the CoNiSi (010) surface in Pnma (5.5 Å film) was studied in DFT-PBEsol, where its electronic DOS in a window of about ±0.2 eV centered on the Fermi energy equals 1.156 states/eV per atom.
Within DFT-PBE, Pb2TiSnO6 in I4mm is found to have a formation energy from the elements of -1.86 eV per atom.